Simulation summary

Within HISS, Ta5WRu6 in Immm is found to have a DOS within ~0.4 eV of E_F of 0.369 states/eV per atom.

Within HSE06, Zr4AuGe in P4/mcc is found to have a DOS within ~0.4 eV of E_F of 0.698 states/eV per atom.

Within LDA, Y2RuIn3 in P63/mmc is found to have a DOS within ~0.4 eV of E_F of 0.606 states/eV per atom.

Sc4P3Te in P63/mmc was studied in r2SCAN+SOC, where its DOS within ~0.4 eV of E_F equals 0.265 states/eV per atom.

Within LDA, an Au-for-Ni substitution in HfCoNi4 in F-43m (1/16 substitution) is found to have a DOS within ~0.4 eV of E_F of 1.354 states/eV per atom, a spin polarisation in the vicinity of the Fermi level of -50.57 %, a total spin magnetic moment of the cell of 8.333 μB and a max. atomic spin moment m_s of 1.440 μB.

Mo2AlN in P63/mmc was studied in rSCAN, where its DOS within ~0.4 eV of E_F equals 0.600 states/eV per atom.

An As-for-Sn substitution (5-fold site) in LaNiAuSn2 in Cmme (1/12 substitution) was studied in HSE06, where its DOS within ~0.4 eV of E_F equals 0.317 states/eV per atom.

A Sb-for-Si substitution in IrNiSi in F-43m (1/8 substitution) was studied in rev-vdW-DF2, where its DOS within ~0.4 eV of E_F equals 0.401 states/eV per atom.